Computed values

* Ba₄AsTe₂Br (space group I4/mmm): r²SCAN θD from elastic constants 179.3 K
* Hg₂ZnMgTe₄ (space group I4̄2m): optB88-vdW θD from elastic constants 149.8 K
* PdBa₂Se (space group R3̄m): DFT-LDA θD from elastic constants 178.8 K
* Bi₂NaLiS₄ (space group P2/m): GGA-PBEsol θD from elastic constants 262.0 K
* CdCa₂O₃ (space group P3̄m1): r²SCAN θD from elastic constants 511.5 K
* Mo₄Ta₃ (space group I4mm): PET-OMat-S (machine-learned potential) θD from elastic constants 316.0 K
* Li₄La₄SiGe₃ (space group C2): r²SCAN θD from elastic constants 255.0 K
* Ni₃Hf (space group Pmmn): r²SCAN θD from elastic constants 365.5 K
* MoMnP₂ (space group P6₃/mmc): r²SCAN θD from elastic constants 571.8 K
* AlIn₃ScN₅ (space group R3m): GGA-PBEsol θD from elastic constants 425.3 K
* V₂LiNaS₄ (space group P3̄m1): GGA-PBEsol θD from elastic constants 539.0 K
* CsPbI3 (space group P4/mbm): PET-MAD-S 1.6 (machine-learned potential) θD from elastic constants 105.9 K
* Mn2OsSi (space group F-43m): GGA-PBEsol θD from elastic constants 499.7 K
* Ca2Pt2In (space group Immm): GGA-PBEsol θD from elastic constants 235.5 K
* Sc5Si4 (space group C2/m): GGA-PBEsol θD from elastic constants 552.2 K
* PtPu (space group R3̄m): MACE-MPA-0 (machine-learned potential) (remark: not the ground state) θD from elastic constants 170.2 K
* orthorhombic PdSi: HISS θD from elastic constants 411.1 K
* Mg₆Te₅Se (space group C2/m): vdW-DF2 θD from elastic constants 273.2 K
* W₂ZrNbC₄ (space group P2/m): GGA-PBEsol θD from elastic constants 645.0 K
* Al₃CuPt₄ (space group P2/m): HSE θD from elastic constants 322.2 K
* AgPd₂ (space group I4/mmm): r²SCAN θD from elastic constants 283.9 K
* TiO₂-II (space group Pbcn): GFN1-xTB (tight binding) θD from elastic constants 664.7 K [experimental value: TiO2 (phase not stated): Debye temperature = 760 K (limit as T approaches 0 K)]
* GaNb (space group Pnma): PET-OMat-S (machine-learned potential) θD from elastic constants 388.9 K
* Zn₆Au₂CuTa₃ (space group Cmmm): r²SCAN θD from elastic constants 288.8 K